First-principles data

trigonal InGaBP3 (P3m1), -2% [0001] uniaxial strain
functional: AM05
volume: 18.7 Å³/atom

orthorhombic MgCd3Te4 (Amm2)
functional: DFT (PBEsol)
volume: 34.0 Å³/atom

tetragonal RuAu (P4/nmm), cell parameters taken from NiAu
functional: DFT (PBEsol)
mean distance to the nearest neighbour: 2.586 Å
mean distance from the Ru site to its 13 nearest neighbours: 2.714 Å

rhombohedral ScIn3AlN5 (R3m), uniaxial [1-100] strain of +3%, laterally clamped
functional: hybrid DFT (HSE06)
mean distance to the nearest neighbour: 2.074 Å
shortest distance from Al to its first shell of neighbours: 1.883 Å
longest distance from Al to its first shell of neighbours: 2.125 Å

trigonal Hf2TaS3Te3 (P3m1)
functional: rVV10
density of states within about 0.2 eV of the Fermi level: 0.507 states/eV per atom
shear modulus (Hill average): 21.15 GPa
Young's modulus (Hill average): 52.71 GPa
elastic constant C11: 93.57 GPa
elastic constant C12: 21.26 GPa
elastic constant C13: 13.80 GPa

Ag2B (P63/mmc)
functional: DFT (r2SCAN)
density: 8.794 g/cm³
mean distance to the nearest neighbour: 2.293 Å
lattice constant a: 3.059 Å
lattice constant c: 10.56 Å
mean distance from the Ag site to its 3 nearest neighbours: 2.293 Å

IrBr3 (C2/m)
functional: rVV10
remark: without LO-TO splitting
highest zone-center phonon frequency: 208 cm-1

monoclinic Ag2Pb2BrCl5 (Cm)
functional: hybrid DFT (HSE06)
formation energy: -0.95 eV/atom